Calculated properties

intermetallic Ca4Ag3Au in Pmm2 was studied in r²SCAN, where its volume-specific absorption cross-section σ_abs/V of a small sphere in H₂O (400–700 nm) equals 39 μm²/μm³ and its volume-specific absorption cross-section σ_abs/V of a small sphere in H₂O (700–1350 nm) equals 6.2 μm²/μm³.
Within r²SCAN, CaZn4Sn3 in P4/mmm is found to have a volume-specific absorption cross-section σ_abs/V of a small sphere in H₂O (400–700 nm) of 10 μm²/μm³ and a volume-specific absorption cross-section σ_abs/V of a small sphere in H₂O (700–1350 nm) of 4.5 μm²/μm³.
Sc2ZnIn in Fm-3m was studied in r²SCAN, where its volume-specific absorption cross-section σ_abs/V of a small sphere in H₂O (400–700 nm) equals 16 μm²/μm³ and its volume-specific absorption cross-section σ_abs/V of a small sphere in H₂O (700–1350 nm) equals 3.9 μm²/μm³.
Within r²SCAN, SrRh2Zn2 in I4/mmm is found to have a volume-specific absorption cross-section σ_abs/V of a small sphere in H₂O (400–700 nm) of 24 μm²/μm³ and a volume-specific absorption cross-section σ_abs/V of a small sphere in H₂O (700–1350 nm) of 6.2 μm²/μm³.
Within r²SCAN, the scandium rhodium gold boride Sc2Rh5AuB2 in P4/mbm is found to have a volume-specific absorption cross-section σ_abs/V of a small sphere in H₂O (400–700 nm) of 14 μm²/μm³ and a volume-specific absorption cross-section σ_abs/V of a small sphere in H₂O (700–1350 nm) of 3.9 μm²/μm³.
intermetallic TiPt6In in P4/mmm was studied in r²SCAN, where its volume-specific absorption cross-section σ_abs/V of a small sphere in H₂O (400–700 nm) equals 8.3 μm²/μm³ and its volume-specific absorption cross-section σ_abs/V of a small sphere in H₂O (700–1350 nm) equals 2.7 μm²/μm³.
Within r²SCAN, Sr2Pd4Ga3 in Cmce is found to have a volume-specific absorption cross-section σ_abs/V of a small sphere in H₂O (400–700 nm) of 25 μm²/μm³ and a volume-specific absorption cross-section σ_abs/V of a small sphere in H₂O (700–1350 nm) of 5.2 μm²/μm³.
intermetallic CaScAu2 in P4/mmm was studied in r²SCAN, where its volume-specific absorption cross-section σ_abs/V of a small sphere in H₂O (400–700 nm) equals 30 μm²/μm³ and its volume-specific absorption cross-section σ_abs/V of a small sphere in H₂O (700–1350 nm) equals 7.4 μm²/μm³.
Within r²SCAN, the manganese aluminum germanide MnAlGe in Cm is found to have a volume-specific absorption cross-section σ_abs/V of a small sphere in H₂O (400–700 nm) of 9.0 μm²/μm³ and a volume-specific absorption cross-section σ_abs/V of a small sphere in H₂O (700–1350 nm) of 3.5 μm²/μm³.
Within r²SCAN, intermetallic BaSr3Au4 in Im-3m is found to have a volume-specific absorption cross-section σ_abs/V of a small sphere in H₂O (400–700 nm) of 35 μm²/μm³ and a volume-specific absorption cross-section σ_abs/V of a small sphere in H₂O (700–1350 nm) of 12 μm²/μm³.
intermetallic BaSr3Pt in I4mm was studied in r²SCAN+rVV10, where its volume-specific absorption cross-section σ_abs/V of a small sphere in H₂O (400–700 nm) equals 48 μm²/μm³ and its volume-specific absorption cross-section σ_abs/V of a small sphere in H₂O (700–1350 nm) equals 7.3 μm²/μm³.
Within r²SCAN, intermetallic Sc11Ni4Al9 in Cmmm is found to have a volume-specific absorption cross-section σ_abs/V of a small sphere in H₂O (400–700 nm) of 15 μm²/μm³ and a volume-specific absorption cross-section σ_abs/V of a small sphere in H₂O (700–1350 nm) of 5.2 μm²/μm³.
intermetallic Sr2Ni3RhSn4 in P-4m2 was studied in r²SCAN, where its volume-specific absorption cross-section σ_abs/V of a small sphere in H₂O (400–700 nm) equals 28 μm²/μm³ and its volume-specific absorption cross-section σ_abs/V of a small sphere in H₂O (700–1350 nm) equals 5.8 μm²/μm³.
Within r²SCAN, intermetallic La4RhSn in C2/c is found to have a volume-specific absorption cross-section σ_abs/V of a small sphere in H₂O (400–700 nm) of 16 μm²/μm³ and a volume-specific absorption cross-section σ_abs/V of a small sphere in H₂O (700–1350 nm) of 5.1 μm²/μm³.
intermetallic Sr5AuZn2 in I4/mcm was studied in r²SCAN, where its volume-specific absorption cross-section σ_abs/V of a small sphere in H₂O (400–700 nm) equals 49 μm²/μm³ and its volume-specific absorption cross-section σ_abs/V of a small sphere in H₂O (700–1350 nm) equals 5.7 μm²/μm³.
Within r²SCAN, the platinum arsenide PtAs2 in Pnnm is found to have a volume-specific absorption cross-section σ_abs/V of a small sphere in H₂O (400–700 nm) of 7.2 μm²/μm³ and a volume-specific absorption cross-section σ_abs/V of a small sphere in H₂O (700–1350 nm) of 1.5 μm²/μm³.
Within r²SCAN, intermetallic CuAu6Al2 in Fmmm is found to have a volume-specific absorption cross-section σ_abs/V of a small sphere in H₂O (400–700 nm) of 22 μm²/μm³ and a volume-specific absorption cross-section σ_abs/V of a small sphere in H₂O (700–1350 nm) of 2.3 μm²/μm³.
intermetallic Mg2NbIr2 in Cmmm was studied in r²SCAN, where its volume-specific absorption cross-section σ_abs/V of a small sphere in H₂O (400–700 nm) equals 13 μm²/μm³ and its volume-specific absorption cross-section σ_abs/V of a small sphere in H₂O (700–1350 nm) equals 5.0 μm²/μm³.
the rhodium platinum boride Rh3Pt3B2 in Cmcm was studied in r²SCAN, where its volume-specific absorption cross-section σ_abs/V of a small sphere in H₂O (400–700 nm) equals 15 μm²/μm³ and its volume-specific absorption cross-section σ_abs/V of a small sphere in H₂O (700–1350 nm) equals 2.9 μm²/μm³.
Within r²SCAN, the zirconium manganese arsenide ZrMnAs2 in P4/nmm is found to have a volume-specific absorption cross-section σ_abs/V of a small sphere in H₂O (400–700 nm) of 15 μm²/μm³ and a volume-specific absorption cross-section σ_abs/V of a small sphere in H₂O (700–1350 nm) of 4.5 μm²/μm³.
Within r²SCAN, the hafnium niobium tin carbide Hf3NbSn2C2 in P3m1 is found to have a volume-specific absorption cross-section σ_abs/V of a small sphere in H₂O (400–700 nm) of 14 μm²/μm³ and a volume-specific absorption cross-section σ_abs/V of a small sphere in H₂O (700–1350 nm) of 6.4 μm²/μm³.
Within r²SCAN+U, the strontium cobalt rhenium oxide Sr2CoReO6 in R-3 is found to have a volume-specific absorption cross-section σ_abs/V of a small sphere in H₂O (400–700 nm) of 6.7 μm²/μm³ and a volume-specific absorption cross-section σ_abs/V of a small sphere in H₂O (700–1350 nm) of 0.53 μm²/μm³.
Ni6Ge2Si in P-62m was studied in r²SCAN, where its volume-specific absorption cross-section σ_abs/V of a small sphere in H₂O (400–700 nm) equals 16 μm²/μm³ and its volume-specific absorption cross-section σ_abs/V of a small sphere in H₂O (700–1350 nm) equals 4.1 μm²/μm³.
intermetallic Er3Ni6Ga2 in Im-3m was studied in r²SCAN, where its volume-specific absorption cross-section σ_abs/V of a small sphere in H₂O (400–700 nm) equals 18 μm²/μm³ and its volume-specific absorption cross-section σ_abs/V of a small sphere in H₂O (700–1350 nm) equals 4.3 μm²/μm³.